DFT results

We ran the Boltzmann equation for a metal (r²SCAN, scaled by Ziman's formula, with PBEsol's spin-orbit correction) on L12 YPt3 (Pm-3m) and found that its ρph(77 K) from Ziman's resistivity formula is 3.48 μΩ cm.
When Sc3HfN4 (Cmmm) is calculated with the Boltzmann equation for a metal (r²SCAN, scaled by Ziman's formula, with PBEsol's spin-orbit correction), the ρph(77 K) from Ziman's resistivity formula is 0.43 μΩ cm.
We ran the Boltzmann equation for a metal (r²SCAN, scaled by Ziman's formula, with PBEsol's spin-orbit correction) on AgSb3 (R-3m) and found that its ρph(77 K) from Ziman's resistivity formula is 5.52 μΩ cm.
When η-Hf3N2 (R-3m) (spin-orbit: if heavy) is calculated with the Boltzmann equation for a metal (r²SCAN, scaled by Ziman's formula, with PBEsol's spin-orbit correction), the ρph(77 K) from Ziman's resistivity formula is 3.82 μΩ cm.
When cubic YSn3 is calculated with the Boltzmann equation for a metal (r²SCAN, scaled by Ziman's formula, with PBEsol's spin-orbit correction), the ρph(77 K) from Ziman's resistivity formula is 7.59 μΩ cm.
When C15 Laves phase BaPt2 is calculated with the Boltzmann equation for a metal (r²SCAN, scaled by Ziman's formula, with PBEsol's spin-orbit correction), the ρph(77 K) from Ziman's resistivity formula is 7.03 μΩ cm.
When TiTa2Mo (Immm) is calculated with the Boltzmann equation for a metal (r²SCAN, scaled by Ziman's formula, with PBEsol's spin-orbit correction), the ρph(77 K) from Ziman's resistivity formula is 3.67 μΩ cm.
We ran the Boltzmann equation for a metal (r²SCAN, scaled by Ziman's formula, with PBEsol's spin-orbit correction) on Sc2HfN3 (Immm) (spin-orbit: if heavy) and found that its ρph(77 K) from Ziman's resistivity formula is 0.48 μΩ cm.
When ScMg2Sn (P4/mmm) is calculated with the Boltzmann equation for a metal (r²SCAN, scaled by Ziman's formula, with PBEsol's spin-orbit correction), the ρph(77 K) from Ziman's resistivity formula is 1.41 μΩ cm.
We ran the Boltzmann equation for a metal (r²SCAN, scaled by Ziman's formula, with PBEsol's spin-orbit correction) on HgCd2 (I4/mmm) and found that its ρph(77 K) from Ziman's resistivity formula is 3.76 μΩ cm.
When CrSi2-type tantalum digermanide is calculated with the Boltzmann equation for a metal (r²SCAN, scaled by Ziman's formula, with PBEsol's spin-orbit correction), the ρph(77 K) from Ziman's resistivity formula is 6.86 μΩ cm.
When Nb3Au2 (I4/mmm) is calculated with the Boltzmann equation for a metal (r²SCAN, scaled by Ziman's formula, with PBEsol's spin-orbit correction), the ρph(77 K) from Ziman's resistivity formula is 4.96 μΩ cm.
We ran the Boltzmann equation for a metal (r²SCAN, scaled by Ziman's formula, with PBEsol's spin-orbit correction) on TaSe (R-3m) and found that its ρph(77 K) from Ziman's resistivity formula is 38.77 μΩ cm.
When PaZr (Pmmn) is calculated with the Boltzmann equation for a metal (r²SCAN, scaled by Ziman's formula, with PBEsol's spin-orbit correction), the ρph(77 K) from Ziman's resistivity formula is 12.87 μΩ cm.
We ran the Boltzmann equation for a metal (r²SCAN, scaled by Ziman's formula, with PBEsol's spin-orbit correction) on ScHf (P-6m2) and found that its ρph(77 K) from Ziman's resistivity formula is 10.23 μΩ cm.
When L12 VIr3 is calculated with the Boltzmann equation for a metal (r²SCAN, scaled by Ziman's formula, with PBEsol's spin-orbit correction), the ρph(77 K) from Ziman's resistivity formula is 1.81 μΩ cm.
When HfGeSe (P4/nmm) is calculated with the Boltzmann equation for a metal (r²SCAN, scaled by Ziman's formula, with PBEsol's spin-orbit correction), the ρph(77 K) from Ziman's resistivity formula is 3.69 μΩ cm.
We ran the Boltzmann equation for a metal (r²SCAN, scaled by Ziman's formula, with PBEsol's spin-orbit correction) on MgHg2 (I4/mmm) and found that its ρph(77 K) from Ziman's resistivity formula is 4.42 μΩ cm.
When Th2C2As (C2/c) is calculated with the Boltzmann equation for a metal (r²SCAN, scaled by Ziman's formula, with PBEsol's spin-orbit correction), the ρph(77 K) from Ziman's resistivity formula is 10.17 μΩ cm.
We ran the Boltzmann equation for a metal (r²SCAN, scaled by Ziman's formula, with PBEsol's spin-orbit correction) on LuZrN2 (R-3m) and found that its ρph(77 K) from Ziman's resistivity formula is 1.05 μΩ cm.
We ran the Boltzmann equation for a metal (r²SCAN, scaled by Ziman's formula, with PBEsol's spin-orbit correction) on Hf4Al3 (P6/mmm) and found that its ρph(77 K) from Ziman's resistivity formula is 3.59 μΩ cm.
When La3HgO2 (Immm) is calculated with the Boltzmann equation for a metal (r²SCAN, scaled by Ziman's formula, with PBEsol's spin-orbit correction), the ρph(77 K) from Ziman's resistivity formula is 12.08 μΩ cm.
We ran the Boltzmann equation for a metal (r²SCAN, scaled by Ziman's formula, with PBEsol's spin-orbit correction) on L12 TaRh3 and found that its ρph(77 K) from Ziman's resistivity formula is 1.12 μΩ cm.